Simulation summary

| Compound | Symmetry | System | Theory | Remark | Result |
|---|---|---|---|---|---|
| Sn2GeSi | I-42d | interstitial nitrogen atom (N_i) | r²SCAN, against HSE06's band edges | - | acceptor energy level EA measured from the top of the valence band 0.45 eV; depth of the defect's deepest level from the nearer band edge 0.14 eV |
| Ga4SnSb2Se | I-42m | chromium dopant on a gallium site (CrGa) | r²SCAN+rVV10, against HSE06's band edges | - | acceptor energy level EA measured from the top of the valence band 0.56 eV; depth of the defect's deepest level from the nearer band edge 0.12 eV |
| BiSb7Te12 | C2/m | Fe on Sb's site | r²SCAN+rVV10, against HSE06's band edges | - | acceptor energy level EA measured from the top of the valence band 0.02 eV; depth of the defect's deepest level from the nearer band edge 0.02 eV |
| AgMg2InSe4 | Cm | interstitial fluorine atom (F_i) | a hydrogen-like model (on r²SCAN+rVV10's band mass) | a hydrogen-like estimate | acceptor energy level EA measured from the top of the valence band 0.12 eV; depth of the defect's deepest level from the nearer band edge 0.12 eV |
| Ag2GeTe2S | Cmc2_1 | interstitial nitrogen atom (N_i) | a hydrogen-like model (on r²SCAN+rVV10's band mass) | a hydrogen-like estimate | acceptor energy level EA measured from the top of the valence band 0.05 eV; depth of the defect's deepest level from the nearer band edge 0.05 eV |
| Cd2TeSe | P-4m2 | silver dopant on a cadmium site (AgCd) | r²SCAN+rVV10, against HSE06's band edges | - | acceptor energy level EA measured from the top of the valence band 0.21 eV; depth of the defect's deepest level from the nearer band edge 0.21 eV; defect PL peak position 1.05 eV; classical capture barrier 2.83 eV |
| AgCuInGaTe4 | I-4 | interstitial oxygen atom (O_i) | r²SCAN+rVV10, against HSE06's band edges | - | acceptor energy level EA measured from the top of the valence band 0.83 eV; depth of the defect's deepest level from the nearer band edge 0.28 eV |
| pyrochlore yttrium pyrogermanate | - | zinc dopant on an yttrium site (ZnY) | r²SCAN, against HSE06's band edges | - | acceptor energy level EA measured from the top of the valence band 1.27 eV; depth of the defect's deepest level from the nearer band edge 1.27 eV |
| Al2BiP | I-42d | silicon dopant on a phosphorus site (SiP) | r²SCAN+rVV10, against HSE06's band edges | - | acceptor energy level EA measured from the top of the valence band 0.36 eV; depth of the defect's deepest level from the nearer band edge 0.36 eV |
| Cu2MoO4 | Fddd | chromium dopant on a molybdenum site (CrMo) | r²SCAN, against HSE06's band edges | - | acceptor energy level EA measured from the top of the valence band 1.61 eV; depth of the defect's deepest level from the nearer band edge 0.93 eV |
| BeSiAsP | Cc | silicon on the phosphorus site (SiP) | r²SCAN, against HSE06's band edges | - | acceptor energy level EA measured from the top of the valence band 0.27 eV; depth of the defect's deepest level from the nearer band edge 0.27 eV |
| Ca3Mg2Cu2P4 | P-3m1 | interstitial sulfur atom (S_i) | r²SCAN, against HSE06's band edges | - | acceptor energy level EA measured from the top of the valence band 0.72 eV; depth of the defect's deepest level from the nearer band edge 0.25 eV |